BaPb3O4 (space group I4mm) / MACE-MPA-0 (machine-learned potential) (remark: doubtful: the cell is unstable against strain in DFT) / single-crystal elastic constant C44 5.88 GPa / Poisson's ratio (Hill) 0.370 / longitudinal wave speed cL in a polycrystal 2.356 km s⁻¹ / S-wave velocity of the polycrystalline material 1.069 km s⁻¹ / θD^el 125.2 K
Mg2Cd2Zn2Se5S (space group C2) / r²SCAN / one-third of the trace of the high-frequency dielectric tensor 5.485 / direction-averaged n(0) 2.342
Ta2CrMn2Co (space group C2/m) / r²SCAN (remark: without LO-TO splitting) / highest Γ-point phonon frequency 343 cm-1
Hf4C (space group Pm-3m) / WC (remark: doubtful) / N(E) within ~0.2 eV of EF 1.231 states/eV per atom
ordered Hg0.2Zn0.8Se0.8Te0.2 (space group Imm2) / HSE / maximum distance from Zn to its first-shell neighbors 2.624 angstrom
Na3Sr3Zn3BiAs2 (space group Imm2) / r2SCAN+D4 / formation enthalpy -0.51 eV/atom
YFeC (space group P4/nmm) / r²SCAN / N(E) within ~0.4 eV of EF 0.772 states/eV per atom / highest Γ-point phonon frequency of the simulation cell 561.3 cm-1
RbCrF6 (space group R-3), (0001)-plane biaxial strain: -2.4% / MACE-MPA-0 (machine-learned potential) / volume per atom 18.6 Å³ per atom
SnPb3Ge4Si4 (space group P1) / LAK (remark: doubtful: it includes the strain energy of another functional's geometry) / formation enthalpy 0.24 eV/atom
Kr (space group Pm-3n), at 3 GPa / LDA (remark: without LO-TO splitting) / highest Γ-point phonon frequency 163 cm-1
HfRuNiSi2 (space group I-4m2) / GGA-PBEsol / formation enthalpy -0.77 eV/atom
CsInTe2 (space group I-4m2) / MACE-MPA-0 (machine-learned potential) / formation enthalpy -0.72 eV/atom
YZr2N3 (space group I4/mmm) / HSE / N(E) within ~0.2 eV of EF 0.201 states/eV per atom
CsYIn2Br6 (space group R3) / GGA-PBEsol / volume per atom 39.4 Å³ per atom
Sc2Au2ZnCu (space group I4/mmm) / PET-MAD-S 1.6 (machine-learned potential) (remark: without LO-TO splitting) / highest Γ-point phonon frequency 258 cm-1
Na2Ni3Se4 (space group Fmmm) / PBE0 / volume per atom 20.7 Å³ per atom